First-principles data

At the r²SCAN level, CdGa4Sb4S in R3m, No. 160 shows a net magnetic moment μ of 0.00 μB per atom.
According to r2SCAN, from the optical spectrum, Rh2HfSi in Cmcm, No. 63 has an intraband plasma frequency of 3.81 eV.
According to r2SCAN+rVV10, Zn2VN3 in Cmc21, No. 36 has a formation energy from the elements of -0.64 eV per atom.
According to the bands' velocities (r2SCAN, with PBEsol's spin-orbit correction), Zr2Be2Hg in Cmmm, No. 65 (spin-orbit: if heavy) has a r²SCAN intraband plasma frequency with spin-orbit coupling correction, if any of 3.33 eV.